crystal, symmetry, case, functional, remark, result
Pd4As3Se5, #146, -, r2SCAN, -, density 7.40 g/cc; energy above the convex hull of competing phases 15 meV atom⁻¹; cohesive energy of the solid 3.49 eV per atom; total density of states (TDOS) at EF 0.44 per eV per atom
Hf4ZrN4, #87, -, r2SCAN+rVV10, -, shear modulus 131 GPa; E-modulus 332 GPa
(001) HfCuGeAs surface, #129, -, the study of adsorption in HSE06+D4 (starting from r2SCAN's structures), on one of two sides that nearly tie, adsorption energy of hydrogen from HSE06 with the D4 dispersion correction -0.60 eV
Zr6FeGa2, #189, -, r2SCAN, -, enthalpy of formation -0.35 eV per atom
CuRhSnS4, #74, -, "HSE06 with spin-orbit coupling where it matters, averaged at 300 K, over all directions", -, HSE06 mean hole effective mass mh* 1.05 m0
InAlN2, #26, -, HSE06, -, enthalpy of formation -0.68 eV per atom
LaMn3Fe4O12, Im-3, -, "r2SCAN+U (on a learned potential's structures, which DFT didn't relax again where its forces were small, with any size correction from that potential's own relaxations)", -, O vacancy migration barrier along the lowest-energy path 0.79 eV
LuMoO4, #13, ISPIN = 1, r2SCAN, -, density 7.97 g/cc; cohesive energy of the solid 6.40 eV per atom; total density of states (TDOS) at EF 0.452 per eV per atom
CdGaPS, #29, -, "the study of doping limits (r2SCAN, against HSE06's band edges)", -, "p-type dopability limit above the valence band edge 0.48 eV; n-type doping limit below the conduction band minimum -0.06 eV; max(n-type doping limit below CBM, p-type doping limit above VBM) 0.48 eV"
(010) HfTi3N2 surface, #38, -, the study of adsorption in HSE06 (starting from r2SCAN's structures), -, HSE06 adsorption energy of OH -2.89 eV; Cl adsorption energy (HSE06) -3.36 eV; HSE06 adsorption energy difference E_ads(Cl) − E_ads(OH) -0.475 eV
(001) Nb2Te surface, #11, -, r2SCAN+D4, -, work function Φ 3.79 eV
Pd12Cu6Sb, #148, -, r2SCAN, -, incompressibility 173 GPa
Zr2Al3, #43, -, RPBE, −2.13 eV and −1.61 eV on other faces, DFT-RPBE OH adsorption energy -2.003 eV
Na2HgF4, #141, -, r2SCAN+rVV10, -, theoretical energy gap 2.75 eV
YBi3Nb12O36, Cm, -, r2SCANh, -, theoretical SOC-corrected band gap 3.42 eV; density 6.06 g/cc; energy above the convex hull of competing phases 17 meV atom⁻¹
SiAsS, #2, -, r2SCAN+rVV10, -, density 3.22 g/cc; energy above the convex hull of competing phases 67 meV atom⁻¹; cohesive energy of the solid 4.00 eV per atom
Ti3Pt4Sb4, #121, -, r2SCAN, -, density 9.98 g/cc; energy above the convex hull of competing phases -138 meV atom⁻¹; cohesive energy of the solid 5.14 eV per atom
Ta4CoC2, #63, -, r2SCAN, -, enthalpy of formation -0.55 eV per atom
LiMn4O8, #8, -, r2SCAN+U, -, shear modulus 67 GPa; E-modulus 170 GPa
YCu5Sn, Pnma, -, PBEsol, -, cell volume per atom 14.9 Å^3/atom
Sr5Au2O8, I4/mmm, "temperature: 300, carriers: electrons, doping: 19", r2SCAN, -, "thermoelectric power factor (PF) anisotropy ratio, best/worst axis, with electron doping optimised for the best axis (AMSET, T = 300 K) 5.2; peak n-type ZT at 300 K with an assumed lattice thermal conductivity 0.12; deformation potential constant E1 for electrons 2.1 eV; AMSET input high-frequency relative permittivity 4.3; low-frequency dielectric constant used as input to AMSET 13.2"
Sr2F5, #166, -, r2SCAN+rVV10, -, shear modulus 37 GPa; E-modulus 96 GPa
half-Heusler TiRhSb, -, neutral Sb vacancy, r2SCAN, -, M_tot(with vacancy) − M_tot(pristine) 1 μ_B
ScZrP, #62, -, r2SCAN, -, incompressibility 122 GPa